orthorhombic Zr₆Al₂InN₃ [Cmcm] by DFT-PBEsol => computed band gap 0.00 eV
orthorhombic Mg₃RhGa₂ [Immm], (001) face, 7.7 Å thin film by BEEF-vdW => computed band gap 0.00 eV
monoclinic TiGeO₄ [C2/m], (110) face, 3.5 Å thin film by DFT-r2SCAN => computed band gap 3.33 eV
Zr2S3 [R-3], (11-20) surface, 9.2 Å film by DFT-HSE06 => computed band gap 0.00 eV
monoclinic ordered Cd₀.₂Hg₀.₈S [Cm], (010) face, 6.2 Å thin film by HSEsol => computed band gap 1.81 eV
Nb₂Se, slab cut parallel to the (100) plane, thickness ≈ 14 Å, Sb substituted for the outermost Nb by optB88-vdW => computed band gap 0.00 eV
monoclinic Mo₂P₃ [C2/m] by DFT-HSE06 => computed band gap 0.00 eV
trigonal CdI₂ [P3̄m1] by HSE06+D3 => computed band gap 3.30 eV [observed: CdI2 (phase not stated): band gap = 3.1 eV (bulk)]
tetragonal Mn₄Fe₃CoAl₄ [I4mm] by DFT-PBEsol => computed band gap 0.00 eV
TiIrO4, (110) film, about 9 Å thick ({100} on the underlying tetragonal axes) by HSE12s (remark: doubtful) => computed band gap 0.35 eV
rhombohedral Zr₂C [R3̄m], (112̄0) face, 8.3 Å thin film by DFT-HSE06 => computed band gap 0.00 eV
tetragonal CaMgPt₂Al [I4̄m2] by DFT-HSE06 => computed band gap 0.00 eV
rhombohedral CsBiSTe [R3m] by DFT-r2SCAN => computed band gap 1.60 eV
TiAg2 [P6/mmm], (10-11) surface, 6.7 Å film by DFT-r2SCAN => computed band gap 0.00 eV
MgHfO3 [R-3] by DFT-HSE06 => computed band gap 6.83 eV
trigonal YGa₃Al₂ [P3̄m1], (101̄0) face, 11.7 Å thin film by HSE12 => computed band gap 0.00 eV